DFT results

crystal  symmetry  case  functional  remark  work function [eV]  experimental value
MoS₂ (molybdenum(IV) sulfide)  -  Nb dopant on a Mo site in a sheet, 1/12 substitution  DFT (PBE)  -  5.89  -
Co₂LaGe(112̄0) surface  R3̄m, rhombohedral  d_slab = 8.1 Å  DFT-LDA  -  3.76  -
Ni₂CoMn(110) surface  Pmmm, orthorhombic  d_slab = 4.1 Å  DFT (PBEsol)  not the ground state  4.92  -
RhRu(100) surface  C2, monoclinic  d_slab = 12.6 Å  DFT-LDA  -  5.09  -
IrRu(101̄0) surface  P3̄m1, trigonal  d_slab = 9.4 Å  DFT (PBEsol)  -  5.28  -
WTa₂Si₆  -  (001) film, t_film ≈ 13 Å, surface ∥ parent {0001}_hex, V replacing the outermost Ta  revPBE  -  4.10  -
TiPtSTe3  Pm  sheet, 1 layer  DFT-LDA  doubtful  4.68  -
CuAgTi₂(110) surface  P4mm, tetragonal  d_slab = 6.7 Å  r2SCAN+SOC  -  4.34  -
AlAgPtCo(110) surface  F4̄3m, cubic  d_slab = 8.6 Å  DFT (r2SCAN)  doubtful  4.65  -
Hf₂CN(101̄0) surface  P3̄m1, trigonal  d_slab = 5.5 Å  DFT-LDA  -  3.06  -
ZrWSi₂(010) surface  Pmc2₁, orthorhombic  d_slab = 15.0 Å  DFT (PBE)  -  3.46  -
VTiSi₄(110) surface  F222, orthorhombic  d_slab = 8.1 Å  AM05  -  3.92  -
GaRu₃(0001) surface  P6₃/mmc, hexagonal  d_slab = 6.5 Å  DFT (PBEsol)  -  4.89  -
Bi₂Sn₂Ni₃(001) surface  C2/m, monoclinic  d_slab = 15.7 Å  DFT (r2SCAN)  -  4.16  -
CaNi2P2  I4/mmm  (100) surface, 3.9 Å film  DFT (PBEsol)  -  3.74  -
HfZrCN  R3m  (11-20) surface, 9.7 Å film  DFT (PBEsol)  -  3.26  -
CoPdNi  I4mm  (110) surface, 3.7 Å film  DFT (PBE)  -  4.59  -
Al₃Cu₂  -  (010) film, ≈9-Å-thick layer, film plane {331} in the underlying cubic frame  RPBE  -  4.06  -
NiAs  -  (11-20) film, about 7 Å thick  DFT (r2SCAN)  -  5.07  -
ordered CoGe₀.₅Si₀.₅(100) surface  P2₁, monoclinic  d_slab = 8.9 Å  optB88-vdW  -  4.73  -
Ti2Mo2CN3  Imm2  (100) surface, 4.3 Å film  DFT (r2SCAN)  -  3.80  -
In₂Ni₃Sb₂(001) surface  C2/m, monoclinic  d_slab = 5.1 Å  DFT (PBE)  -  4.27  -
Ta4MoS10  Cm  sheet, 2 layers  DFT (r2SCAN)  -  6.03  -
HfSi (hafnium monosilicide)  -  (100) film, around 10 Å in thickness  DFT (PBEsol)  -  2.89  -
B2 ruthenium aluminide(110) surface  -  d_slab = 16.8 Å  DFT (r2SCAN)  -  4.77  -
WNi(110) surface  P4/mmm, tetragonal  d_slab = 5.6 Å  DFT (PBE)  -  4.38  -
Co₂NiSiGe(112̄0) surface  P3m1, trigonal  d_slab = 7.6 Å  DFT (PBE)  -  4.79  -
ordered MoAs₀.₅P₀.₅(100) surface  Pmn2₁, orthorhombic  d_slab = 8.2 Å  DFT (r2SCAN)  -  4.40  -
PdTiGe(101̄0) surface  P6̄2m, hexagonal  d_slab = 3.8 Å  DFT (PBEsol)  -  4.67  -
ZnBe₃O₄(010) surface  Amm2, orthorhombic  d_slab = 10.2 Å  PBE+D3  -  4.50  -
beta-tin(100) surface  -  d_slab = 11.9 Å  DFT (PBE)  -  4.04  work function = 4.4 eV ((100) face)
TiSe2  -  Sb substituting for Ti in a sheet, under +3% of biaxial strain in its plane, 8.33% Sb  WC  -  5.47  -